Calculated properties

formula; space group; case; method; remark; S at carrier concentration 1e+18 cm⁻³ and T = 900 K [uV/K]; S at carrier concentration 1e+19 cm⁻³ and T = 900 K [uV/K]; S at carrier concentration 1e+20 cm⁻³ and T = 900 K [uV/K]; S at carrier concentration 1e+21 cm⁻³ and T = 900 K [uV/K]
SnCaF₆; R-3, No. 148; p-type conduction; HSE06+SOC; The holes are so heavy that they may hop rather than move in bands, which the calculation assumes; 950; 752; 554; 355